Calculations on brittle cleavage parallel to the (111) crystallographic plane of zirconium carbide (ZrC) in #225 (stepped fracture surface, in-plane cell vectors of 6.66 and 6.66 Å at 60° to each other) with PBEsol on rescaled r2SCAN geometries (remark: not checked against measurements; may depend on the slab's thickness; may be of another magnetic state) yield a Griffith work of fracture after relaxation (both fracture surfaces together, lowest-energy structure identified by r2SCAN) of 5.79 J/m2. With r2SCAN+rVV10 on r2SCAN geometries, we obtain for brittle cleavage parallel to the (110) crystallographic plane of indium (In) in #139 (body-centred tetragonal structure, cut between atomic planes 2.28 Å apart) (remark: not checked against measurements; in r2SCAN the structure is unstable, or nearly so, even before it's strained) a relaxed W_sep (1×1 cell, total for the two surfaces) of 1.164 J/m2, a rigid decohesion energy (sum over both surfaces, no relaxation) of 1.178 J/m2 and a critical stress σc for rigid cleavage, estimated at the r²SCAN peak-stress opening of 5.64 GPa. Calculations on cleavage on the (111) plane of AuAl2 in Fm-3m (fluorite-type structure, cut between atomic planes 1.73 Å apart, with Al outermost on both sides) with RPBE on rescaled r2SCAN geometries (remark: not checked against measurements) yield a relaxed W_sep (1×1 cell, total for the two surfaces) of 1.90 J/m2, a rigid decohesion energy (sum over both surfaces, no relaxation) of 1.955 J/m2 and a critical stress σc for rigid cleavage, estimated at the r²SCAN peak-stress opening of 14.4 GPa. Calculations on brittle cleavage parallel to the (111) crystallographic plane of ruthenium monosilicide (RuSi) in #221 (cleavage between adjacent Ru and Si planes spaced 0.84 Å apart) with RPBE on rescaled r2SCAN geometries (remark: not checked against measurements) yield a relaxed W_sep (1×1 cell, total for the two surfaces) of 3.61 J/m2, a rigid decohesion energy (sum over both surfaces, no relaxation) of 4.13 J/m2 and a critical stress σc for rigid cleavage, estimated at the r²SCAN peak-stress opening of 28.3 GPa. With DFT (r2SCAN), we obtain for cleavage along a (0001) plane doped with Al at Ru sites in ruthenium (Ru) in #194 (Al coverage 3.95 atoms nm⁻² or 1 per 4 primitive 1×1 cells, no net cell charge, cleavage through a 2.13 Å interlayer gap) (remark: not checked against measurements) a relaxed work of separation W_sep (both surfaces combined) of 5.19 J/m2. Calculations on cleavage on the (0001) plane of SiC in P63mc (4H polytype, cut between atomic planes 1.89 Å apart, with Si outermost on one side and C on the other) with DFT (r2SCAN) (remark: not checked against measurements; may depend on the slab's thickness) yield a relaxed W_sep (1×1 cell, total for the two surfaces) of 6.99 J/m2, a rigid decohesion energy (sum over both surfaces, no relaxation) of 7.50 J/m2 and a rigid W_sep per broken bond of 3.84 eV. Calculations on brittle cleavage parallel to the (100) crystallographic plane of silicon (Si) in #227 (fracture between atomic planes initially 1.36 Å apart, faces reconstructed with lateral cell size 7.69 × 7.69 Å) with PBEsol on rescaled r2SCAN geometries (remark: not checked against measurements; may be of another magnetic state) yield a Griffith work of fracture after relaxation (both fracture surfaces together, lowest-energy structure identified by r2SCAN) of 2.68 J/m2. Calculations on brittle cleavage parallel to the (0001) crystallographic plane of tungsten carbide (WC) in #187 (WC-type structure, with a stepped cut in a cell of 5.82 × 5.82 Å at 60°) with r2SCAN+rVV10 on r2SCAN geometries (remark: not checked against measurements) yield a Griffith work of fracture after relaxation (both fracture surfaces together, lowest-energy structure identified by r2SCAN) of 8.45 J/m2. With RPBE on rescaled r2SCAN geometries, we obtain for brittle cleavage parallel to the (111) crystallographic plane of molybdenum (Mo) in #229 (cleaved between atomic layers spaced 0.91 Å apart) (remark: not checked against measurements) a relaxed W_sep (1×1 cell, total for the two surfaces) of 5.62 J/m2, a rigid decohesion energy (sum over both surfaces, no relaxation) of 6.35 J/m2 and a critical stress σc for rigid cleavage, estimated at the r²SCAN peak-stress opening of 37.7 GPa. Calculations on cleavage along a (111) plane doped with Y at Cu sites in copper (Cu) in #225 (Y coverage 4.52 atoms nm⁻² or 1 per 4 primitive 1×1 cells, no net cell charge, cleavage through a 2.06 Å interlayer gap) with DFT (r2SCAN) (remark: not checked against measurements) yield a relaxed work of separation W_sep (both surfaces combined) of 1.641 J/m2. Calculations on brittle cleavage parallel to the (11-20) crystallographic plane of tantalum nitride (TaN) in #187 (WC prototype, cleavage across a 1.47 Å interplanar gap, each surface terminated by both Ta and N) with PBEsol on rescaled r2SCAN geometries (remark: not checked against measurements) yield a relaxed W_sep (1×1 cell, total for the two surfaces) of 6.93 J/m2, a rigid decohesion energy (sum over both surfaces, no relaxation) of 8.10 J/m2 and a critical stress σc for rigid cleavage, estimated at the r²SCAN peak-stress opening of 66.8 GPa. With PBEsol on rescaled r2SCAN geometries, we obtain for cleavage on the (100) plane of TiC in Fm-3m (cut between atomic planes 2.16 Å apart, with Ti and C outermost on both sides) (remark: not checked against measurements) a relaxed W_sep (1×1 cell, total for the two surfaces) of 3.79 J/m2, a rigid decohesion energy (sum over both surfaces, no relaxation) of 4.08 J/m2 and a critical stress σc for rigid cleavage, estimated at the r²SCAN peak-stress opening of 34.0 GPa. With RPBE on rescaled r2SCAN geometries, we obtain for cleavage on the (111) plane of TaC in Fm-3m (with a stepped cut in a cell of 6.31 × 6.31 Å at 60°) (remark: not checked against measurements) a Griffith work of fracture after relaxation (both fracture surfaces together, lowest-energy structure identified by r2SCAN) of 5.45 J/m2. With r2SCAN+rVV10 on r2SCAN geometries, we obtain for cleavage through a sheet of Nb on Al sites in the (111) plane of Al in Fm-3m (3.63 Nb per nm² or 1 per 4 primitive cells of the plane, neutral cell, cut between atomic planes 2.30 Å apart) (remark: not checked against measurements) a relaxed work of separation W_sep (both surfaces combined) of 2.40 J/m2. With r2SCAN+rVV10 on r2SCAN geometries, we obtain for brittle cleavage parallel to the (110) crystallographic plane of platinum (Pt) in #225 (cleaved between atomic layers spaced 1.39 Å apart) (remark: not checked against measurements) a relaxed W_sep (1×1 cell, total for the two surfaces) of 5.01 J/m2, a rigid decohesion energy (sum over both surfaces, no relaxation) of 5.35 J/m2 and a critical stress σc for rigid cleavage, estimated at the r²SCAN peak-stress opening of 30.2 GPa. With DFT (r2SCAN), we obtain for brittle cleavage parallel to the (11-20) crystallographic plane of germanium telluride (GeTe) in #160 (polar rhombohedral structure, with a stepped cut in a cell of 6.08 × 8.81 Å at 94°) (remark: not checked against measurements) a Griffith work of fracture after relaxation (both fracture surfaces together, lowest-energy structure identified by r2SCAN) of 0.656 J/m2. Calculations on brittle cleavage parallel to the (100) crystallographic plane of rhodium (Rh) in #225 (cleaved between atomic layers spaced 1.90 Å apart) with r2SCAN+rVV10 on r2SCAN geometries (remark: not checked against measurements) yield a relaxed W_sep (1×1 cell, total for the two surfaces) of 6.10 J/m2, a rigid decohesion energy (sum over both surfaces, no relaxation) of 6.25 J/m2 and a critical stress σc for rigid cleavage, estimated at the r²SCAN peak-stress opening of 39.0 GPa. With DFT (r2SCAN), we obtain for cleavage on the (111) plane of RuAl in Pm-3m (cut between atomic planes 0.86 Å apart, with Ru outermost on one side and Al on the other) (remark: not checked against measurements; r2SCAN probably overstates the clean faces' magnetism) a relaxed W_sep (1×1 cell, total for the two surfaces) of 5.98 J/m2, a rigid decohesion energy (sum over both surfaces, no relaxation) of 6.29 J/m2, a peak tensile stress in unrelaxed cleavage of 36.4 GPa, an opening δ at σ_max of 0.64 Å and a rigid W_sep per broken bond of 0.50 eV. Calculations on cleavage through a sheet of Sn on Fe sites in the (110) plane of Fe in Im-3m (4.55 Sn per nm² or 1 per 4 primitive cells of the plane, neutral cell, cut between atomic planes 1.97 Å apart) with RPBE on rescaled PBEsol geometries (remark: not checked against measurements) yield a relaxed work of separation W_sep (both surfaces combined) of 2.94 J/m2. With DFT (r2SCAN), we obtain for brittle cleavage parallel to the (100) crystallographic plane of niobium trialuminide (NbAl₃) in #139 (D022 structure, cut between atomic planes 1.92 Å apart, with Nb and Al outermost on both sides) (remark: not checked against measurements) a relaxed W_sep (1×1 cell, total for the two surfaces) of 4.35 J/m2, a rigid decohesion energy (sum over both surfaces, no relaxation) of 4.44 J/m2, a peak tensile stress in unrelaxed cleavage of 31.6 GPa, an opening δ at σ_max of 0.64 Å and a rigid W_sep per broken bond of 0.57 eV. With RPBE on rescaled r2SCAN geometries, we obtain for brittle cleavage parallel to the (001) crystallographic plane of nickel monosilicide (NiSi) in #62 (MnP-type structure, axes b < a < c, cut between atomic planes 0.93 Å apart, with Si outermost on both sides, reconstructed in a cell of 5.11 × 6.69 Å) (remark: not checked against measurements) a Griffith work of fracture after relaxation (both fracture surfaces together, lowest-energy structure identified by r2SCAN) of 3.13 J/m2. Calculations on brittle cleavage parallel to the (001) crystallographic plane of tungsten disilicide (WSi₂) in #139 (C11b structure, cleaved between layers 1.32 Å apart, both surfaces Si-terminated) with DFT (r2SCAN) (remark: not checked against measurements) yield a relaxed W_sep (1×1 cell, total for the two surfaces) of 5.36 J/m2, a rigid decohesion energy (sum over both surfaces, no relaxation) of 5.44 J/m2, a peak tensile stress in unrelaxed cleavage of 37.8 GPa, an opening δ at σ_max of 0.6 Å and a rigid W_sep per broken bond of 0.58 eV. With r2SCAN+rVV10 on r2SCAN geometries, we obtain for brittle cleavage parallel to the (001) crystallographic plane of titanium disilicide (TiSi₂) in #70 (C54 cell with b < a < c, bulk layer spacing d = 2.13 Å at the cleavage plane, two mixed Ti–Si surfaces) (remark: not checked against measurements) a relaxed W_sep (1×1 cell, total for the two surfaces) of 4.49 J/m2, a rigid decohesion energy (sum over both surfaces, no relaxation) of 4.53 J/m2 and a critical stress σc for rigid cleavage, estimated at the r²SCAN peak-stress opening of 36.6 GPa. Calculations on (0001) cleavage through a layer of interstitial H in cobalt (Co) in #194 (H coverage of the plane 19.12 atoms nm⁻² or 1 per primitive 1×1 cell, no net cell charge, cleavage through a 1.98 Å interlayer gap) with r2SCAN+rVV10 on rescaled PBEsol geometries (remark: not checked against measurements) yield a relaxed work of separation W_sep (both surfaces combined) of 3.41 J/m2.